DFT results

wurtzite gallium nitride, (V_Ga–O_N) defect complex, charge -1, spin 1/2, about C1 symmetry, nucleus: Ga with 4 N at 1.92 to 1.96 Å, 1.92 Å from the atom with the most spin by DD-PBE0 on HSE06 geometries (remark: the isotropic part lacks core polarization) => A_iso(⁶⁹Ga) -96.0 MHz, axial hyperfine coupling constant b of ⁶⁹Ga (with A∥ = a + 2b) 0.85 MHz